First-principles data

Crystal, System, Method, Remark, Energy of mixing from PbSnSe3 and PbSnS3 as such sheets [meV/atom]
SnPbSeS2, free-standing 2D crystal, GGA-PBE, doubtful: it includes the strain energy of another functional's geometry, 4.912
ordered PbSnSe2.5S0.5, free-standing 2D crystal, SevenNet-0 (machine-learned potential), doubtful: it includes the strain energy of another functional's geometry, 1.011